{"formula": "tetragonal Pt4MgEu3", "sg": "P4/mmm", "xc": "hybrid DFT (HSE06)", "calculated band gap [eV]": 0.0}
{"formula": "rhombohedral In3La4", "sg": "R-3", "xc": "DFT-LDA", "calculated band gap [eV]": 0.0}
{"formula": "K3Rb3H4F2", "sg": "C2", "xc": "hybrid DFT (HSE06)", "calculated band gap [eV]": 4.6}
{"formula": "pyrite-type GeN2", "sg": "Pa-3", "case": "uniaxially strained by -3% along [111]", "xc": "DFT (PBEsol)", "calculated band gap [eV]": 2.5}